Computed values

HSE06 at r²SCAN's lattice run on α-quartz silica [P3_221], C in an interstitial position, charge -1, C1 symmetry, local vibrational mode: the 2nd highest of 2, an asymmetric Si-C-Si stretch, in a phonon gap (remark: its lab check passed, but had no case like this) finished: harmonic frequency ω = 1023 cm-1
DFT-PBEsol run on bare Si(001) slab with the (2×1) reconstruction, band of the Si-H stretch of SiH bonded to two Cl and Ge (one mode per cell) at the reacting site after the step SiH2Cl2(g) → SiHCl2* + H* (at neighbouring atoms of two dimers in one row (bare Ge and bare Ge)), cell area 2.4 nm² (remark: the product may have lower forms) finished: harmonic frequency ω = 2156 cm-1